According to DFT-r2SCAN, interstitial O in amorphous In-Zn oxide (In:Zn = 5:1) (at a site where it rests at charge 0 as a peroxide ion, with O bonded to In at 2.31 Å, In at 2.36 Å, In at 2.42 Å, and O bonded to Zn at 2.06 Å, In at 2.20 Å, In at 2.39 Å, Fermi level at the conduction band minimum, against ½O2) (remark: a learned potential made the glass; not checked against measurements, and a related check on crystals missed; one site in one model) has a formation energy at charge -2 of -0.04 eV. According to LAK on r²SCAN geometries, an O atom (bonded to 1 In, 1 Ga and 1 Zn at 1.85 to 2.26 Å) in amorphous In-Ga-Zn oxide (In:Ga:Zn = 1:1:2) (defect-free, quenched sample 7) (remark: such values missed their lab check; a learned potential made the glass) has an electric quadrupole coupling constant C_Q of the O-17 nucleus of 4.25 MHz. According to DFT-r2SCAN, Cd on Zn's site at the intrinsic stacking fault on (111) in ZnS (F-43m) (charge 0) has a net atomic charge of Cd from Bader analysis, site nearest the fault plane of 0.93 e, a nearest-neighbor distance of Cd on the site nearest the fault plane of 2.501 Å, a Q_Bader(Cd), far from the fault of 0.92 e, a shortest interatomic distance to Cd at a site far from the fault of 2.498 Å and a relaxation volume at a bulk-like site far from the fault plane of 10.4 Å3. According to DFT-HSE06, the Ru interstitial in zinc-blende boron arsenide (lowest-energy structure on the migration pathway) (remark: not checked against measurements) has a relaxation volume ΔV_rel of the 0 charge state of 15.6 Å3. At the PBE0-D3(BJ) on r²SCAN+rVV10 geometries level, the reaction Ta-O + CH3OH → Ta-OCH3 + H-O of one molecule with one Ta-O bond in amorphous-phase Ta2O5 (for one representative 2.11 Å Ta–O bond, attacked Ta coordinated by 6 O, leaving O by 3 Ta, at 104° and 127° to the breaking bond) (remark: a learned potential made the glass) shows a computed E_LUMO − E_HOMO at Γ for the starting cell without the molecule of 5.52 eV and a computed reactant-state energy gap of the cell at the Gamma point (molecule alongside) of 5.43 eV. According to harmonic transition-state theory on r²SCAN+rVV10//rev-vdW-DF2, the reaction Ru(dmbd)(CO)3* → Ru(dmbd)(CO)2* + CO* on Ru(0001) precovered with 3.8 NH per nm² (1.59 nm² cell, dmbd: 2,3-dimethylbutadiene) (remark: the same calculation in rev-vdW-DF2 missed its lab check on clean surfaces' barriers; a ligand is bound by another atom than usual; may be too fast, as any rise to the separated fragments isn't counted) has a log10 of the forward rate constant in s⁻¹ at 200 °C of 10.3, a log10 of the forward rate constant in s⁻¹ at 300 °C of 10.8 and a log10 of the forward rate constant in s⁻¹ at 400 °C of 11.1. At the DFT-PBEsol level, rutile TiO2 with 2 Ti replaced by Ga and 1 by W in a supercell of 16 formula units (lowest-energy arrangement found, fully relaxed cell, space group Fmm2, axes of the ideal rutile cell with a ≤ b) (remark: not checked against measurements; the cell is polar, so this may be a frozen ferroelectric's response; undoped rutile TiO2 comes out much too soft; includes local shifts around the defects) shows a P_ionic from formal oxidation states of 4.5 μC cm⁻². According to a mean-field microkinetic model on rev-vdW-DF2 (worse than guessing on published processes), thermal ALD of Co on Co(0001) from Co(tmeda)Cl2, then AlH3(N(CH3)3) (doses: 10 Pa for 2 s then 100 Pa for 10 s, with 5 s purges, tmeda: tetramethylethylenediamine) (remark: this model missed its lab check; the model has no sink for the precursor's carbon, so any that stays limits growth; some by-products' volatility is assumed; saturation is unsure, as dense layers rebuild the surface; by-products leave only because the model's crowding weakens their binding; the cycles deposit an excess of the co-reactant's metal, off the film's composition, with solid C favoured; the co-reactant alone keeps depositing its own metal; the outcome rests on a by-product's vapour pressure, which is very unsure) has a net Co deposition per ALD cycle at 200 °C of 0.70 atoms/nm². According to HISS, interstitial oxygen near the interface between SiO2 and Si(110) (3.2 Å into the amorphous SiO2 from interface 1, bonded to 2 Si at charge 0, bonded to 1 H + 1 Si at charge -2, Fermi level at the VBM of Si, against O2 molecules) (remark: one site in one model; its rebonding leaves an atom further out short of a bond; not checked against measurements) has a formation energy of the defect with charge q = -1 of -0.26 eV. At the HSE06 on r²SCAN+rVV10 geometries level, ZrO2 in the tetragonal P42/nmc structure with Ga replacing 6.25% of the cations, charge-balanced by vacancies on 1.56% of the O sites (epitaxially strained to the (111) plane of the polar phase at -1% biaxial strain, in its own lowest-energy orientation, single Zr30Ga2O63 SQS) (remark: not checked against measurements; the polar phase is strongly distorted) shows an offset of the highest occupied level from that of the polar Pca2_1 film, aligned at the anions of -0.13 eV and a conduction band minimum relative to that of the polar Pca21 film (aligned at the anions) of 0.12 eV. According to r²SCAN+rVV10, hexagonal La2O3(0001) with 3.3 HCl nm⁻² adsorbed on the initially clean surface (1.20 nm^2 surface supercell) (remark: a rebuilt layer, which a real surface needn't reach) has an initial-state mean Bader charge of the surface lanthanum atoms that go on to bond 1 added Cl of 2.09 e, a mean Bader charge of surface La bonded to 1 added Cl, after modification of 2.11 e, an initial mean bond distance to back-bonded O neighbors, intact bonds, for surface La that takes up 1 added Cl of 2.529 Å and an average backbond length to O after the modification for surface La bound to 1 of the added Cl (intact backbonds only) of 2.523 Å. At the r²SCAN with semicore states level, an O atom (bonded to 2 In and 2 Zn at 1.93 to 2.20 Å) (the lower in coupling of 2 such) in amorphous ternary oxide containing indium and zinc in a mole ratio of 1 to 1 (defect-free quenched configuration #7) (remark: such values missed their lab check; a learned potential made the glass) shows an electric quadrupole coupling constant C_Q of the O-17 nucleus of 0.97 MHz. At the r²SCAN with semicore states level, an O atom (bonded to 3 In and 1 Ga at 1.87 to 2.46 Å) in amorphous In-Ga oxide (In:Ga = 3:1) (defect-free, quenched sample 7) (remark: such values missed their lab check; a learned potential made the glass; the sign means little, as η is near 1) shows an electric quadrupole coupling constant C_Q of the O-17 nucleus of -2.59 MHz. At the HSE06 on r²SCAN+rVV10 geometries level, rock salt GaN with Be on 12.5% of the cation sites and Hf on 12.5% of the cation sites (stress-free, one quasi-random Ga36Be6Hf6N48 cell) (remark: not checked against measurements) shows a valence band top measured from that of the wurtzite phase, using anion alignment of 0.00 eV and a ΔE_c relative to wurtzite (anion-aligned) of -0.33 eV. According to DFT-r2SCAN, a defect pair of an Y substitutional on Al and a Si substitutional on Al in aluminum nitride (in the q = -1 charge state) (remark: such values missed their lab check) has an initial-state N 1s BE shift vs. pristine bulk (one atom, 3.4 Å from defect center) of -0.79 eV, an initial-state N 1s BE shift vs. pristine bulk (one atom, 3.5 Å from defect center) of -1.11 eV and an initial-state N 1s BE shift vs. pristine bulk (one atom, 4.3 Å from defect center) of -0.62 eV. According to optB88-vdW//rev-vdW-DF2, the reaction Ni(CH3N(CH3)CH2C(CH3)O)* → Ni* + CH3N(CH3)CH2C(CH3)O* on Ni/Si-terminated NiSi(010) (axes b < a < c) (remark: this method puts whole depositions too far uphill) has a reaction energy at infinite separation of the adsorbed species of -0.19 eV. According to RPBE//r²SCAN+rVV10, the etch reaction ZrF4(s) + 3 CH3COOH(g) → ZrF(CH3COO)3(g) + 3 HF(g) of ZrF4 in its bulk form (C2/c) (remark: only r2SCAN+rVV10 has a lab check's verdict) has an overall reaction energy, normalised to the number of atoms removed of 1.42 eV. At the CCSD(T)//ωB97X-D3(BJ) level, the gas-phase dissociation ZrCl4(NCMe) → ZrCl3(NCMe) + Cl (NCMe: acetonitrile) (remark: not checked against measurements) shows a bond dissociation energy at 0 K of 4.56 eV. At the rev-vdW-DF2 with HSE06 band edges level, B on Sb's site in Al2SbAs (P-4m2) (an ordered alloy, with the pure elements as reservoirs) (remark: not checked against measurements) shows a formation energy (E_F = E_g/2) of 1.96 eV and a defect charge state q (E_F at midgap) of -2 e. According to transition-state theory on r²SCAN+rVV10, the reaction H* + H* → H2(g) (recombinative desorption) at two bonded surface atoms (Ga-H and N-H) on otherwise clean GaN(10-10) surface with a lone Si atom in the nearest same-kind top site that isn't bonded to the site (periodic surface cell, 1.32 nm²) (remark: this method missed its lab check on barriers) has a log k (base 10, s⁻¹), 700 °C of 1.2, a log k (base 10, s⁻¹), 900 °C of 3.3 and a log k (base 10, s⁻¹), 1100 °C of 4.8. At the DD-r²SCAN level, a Cd substitutional on Zr in monoclinic zirconium dioxide (net spin moment: 0 μB for charge 0, 1 μB for charge -1) (remark: one charge is never the lowest (negative U)) shows an acceptor level (0/−1) above E_v of 1.84 eV and an acceptor level (0/−1) below E_c of 4.17 eV. At the r²SCAN ΔSCF level, a Zn atom (neighbours O at 1.96, 1.97 and 1.97 Å; H at 1.63 Å; nearest metal Zn at 2.86 Å; 1.63 Å from the defect) at interstitial H (charge -1; as H on metal; nearest metals Zn at 1.6 Å, In at 1.9 Å, Zn at 2.2 Å, Zn at 3.1 Å and In at 3.2 Å) in amorphous In-Zn oxide (In:Zn = 1:5) (remark: not checked against measurements; a learned potential made the glass; usually not the lowest form at this charge; includes a lasting rearrangement of the glass; without the cell's charged background, about 0.2 eV higher per unit of positive charge) shows a Zn 2p BE shift vs. mean Zn BE of the defect-free film of 0.40 eV. According to HSE06 on r²SCAN geometries, a Zn atom (bonded to 4 O; 3.77 Å from the defect) at an O vacancy with one H 3.6 Å away (charge -1; as H on metal; the missing O was bonded to 2 In and 2 Zn; the metals nearest to the vacant site are In at 1.8 Å, In at 2.1 Å, Zn at 2.3 Å, Zn at 2.4 Å and In at 3.5 Å) in a-In–Ga–Zn–O with cation ratio In:Ga:Zn = 1:1:4 (remark: such values missed their lab check; a learned potential made the glass; it may ionize in a larger cell; metals trap two of the electrons, and in HSE06 such forms are almost never as stable as charge +1) has an electric quadrupole interaction constant C_Q(⁶⁷Zn) of -27.9 MHz. At the DFT-r2SCAN level, an In atom (bonded to 6 O; 2.62 Å from the defect) at two interstitial H from a split H2 (charge 0; as one H on metal and a hydroxyl; the metals nearest to either H are Zn at 1.7 Å, Zn at 2.0 Å, In at 2.5 Å, In at 2.6 Å and In at 2.6 Å) in a-In–Ga–Zn–O with cation ratio In:Ga:Zn = 5:1:3 (remark: not checked against measurements; a learned potential made the glass; with the core hole its sign may differ) shows an In 1s binding energy shift without final-state effects, relative to the In average in the defect-free film of -0.23 eV and a change in the atom's initial-state In 1s binding energy on introducing the defect of 0.00 eV. At the DFT-HSE06 level, a Nb substitutional on Al in alpha-aluminum oxide (R-3c) (charge -1, spin 3/2, about C3 symmetry, nucleus: O with 4 Al at 1.85 to 2.00 Å, 3.23 Å from the atom with the most spin, mean of 3 alike) shows a ¹⁷O hyperfine coupling (A_xx + A_yy + A_zz)/3 of -1.28 MHz, an A_dip(¹⁷O) (A∥ = A_iso + 2A_dip) of -0.48 MHz, a ¹⁷O quadrupolar coupling constant C_Q of 2.27 MHz, an asymmetry parameter of the electric-field-gradient (EFG) tensor of 0.48, a Voronoi spin population of the atom of 0.013 electrons and a site-projected net spin of p character (PAW sphere) of 0.003 electrons. According to PBEsol on HSE06 geometries, Be on Si's site next to F on C's site in 4H-SiC (P63mc) (4H polytype, charge 0, spin 1/2, on the hexagonal site of Si and the quasi-cubic site of C, about C1 symmetry, nucleus: Si with 3 C at 1.83 to 1.85 Å and 1 F at 1.85 Å, 3.45 Å from the atom with the most spin) (remark: this charge is never the stable one) has a Voronoi spin population of the atom of 0.046 electrons. According to rev-vdW-DF2 on r²SCAN+rVV10 geometries, Sr adatom on free-standing O-doped 1H-MoTe2 monolayer (one upper-face Te replaced by O) (remark: the same calculation in r2SCAN+rVV10 missed its lab check) has a binding energy at the most stable site, relative to the free atom (positive = bound) of 2.39 eV, an E_TS − E_free atom for penetration through the sheet of 1.14 eV, a ΔE at the most stable site, relative to an adatom on the defect-free sheet of -1.46 eV and an energy change from an adatom on the pristine sheet to the transition state for crossing the sheet of 2.07 eV. According to HSE06 on r²SCAN geometries, an O atom (bonded to 3 In and 1 Zn; 3.51 Å from the defect) at an O vacancy (charge +2; the missing O was bonded to 4 Zn; nearest metals Zn at 2.0 Å, Zn at 2.1 Å, Zn at 2.1 Å, Zn at 2.3 Å and Ga at 3.3 Å) in a-In–Ga–Zn–O with cation ratio In:Ga:Zn = 5:1:6 (remark: such values missed their lab check; a learned potential made the glass; the sign means little, as η is near 1) has an electric quadrupole coupling constant C_Q of the O-17 nucleus of 2.58 MHz. At the DFT-PBEsol level, grain boundary diffusion of Ta along the Σ3(112)[1-10] symmetric tilt boundary of fcc Rh (remark: the same calculation in r2SCAN missed its lab check) shows a segregation energy relative to the most stable site in bulk Rh (negative = favourable) of -0.11 eV. According to LC-ωPBE-D3(BJ)/SMD//B3LYP-D4, the solution-phase reaction S(O)2(OH)(OOH) + SiH(OH)3 → H2SO4 + Si(OH)4 (solvent: water) (1 M in pure H2O, no dissociation, no explicit solvent waters) (remark: checked against only a few measurements) has a reaction Gibbs energy Δ_rG at 25 °C of -472.4 kJ mol⁻¹. At the r²SCAN on r²SCAN+rVV10 geometries level, the reaction Si-O + HCl → Si-Cl + H-O of one molecule with one Si-O bond in amorphous-phase Hf2Si2O5N2 (for one 1.61 Å Si–O bond selected for low transition-state energy, attacked Si coordinated by 3 O and 1 N, leaving O by 2 Si, Si–O–Si angle 176°) (remark: barely checked against measurements; a learned potential made the glass; probably about 0.2 eV too low, to judge by coupled cluster on molecules; the search is unsure in glasses with a metal; the attacked bond doesn't fully break; a higher saddle may lie on the way) shows a transition-state energy relative to the gas-phase molecule and pristine glass of 1.29 eV. At the RPBE level, a single Mo adatom at a triangular-microfacet step edge (B step) on the (0001) face of Re (remark: the same calculation in r2SCAN+rVV10 missed its lab check on barriers) shows an E_a for hopping on the upper terrace of 0.310 eV, a migration barrier along the step bottom, by hopping of 0.273 eV, an E_hop for descent over the step (from the upper edge) of 1.286 eV, an Ehrlich–Schwoebel barrier for hopping (step-descent saddle energy minus terrace saddle energy) of 1.003 eV, an exchange barrier for interlayer transport down the step, measured from the upper-edge site of 0.900 eV and an Ehrlich–Schwoebel barrier for exchange (step-descent saddle energy minus terrace saddle energy) of 0.618 eV.